First-principles data

Si in Fd-3m, Si primary knock-on atom (PKA), bonded to 4 Si, 144-atom cell at 0 K, kicked along [-1 -0.48 0.9], 16° from pointing at a bonded neighbour, on a line that passes 0.7 Å from the Si atom 2.3 Å ahead, one trajectory after a recoil of 14.3 eV by RPBE on r2SCAN geometries (remark: not checked against measurements) -> max. PE over trajectory frames (perfect lattice taken as zero) 11.08 eV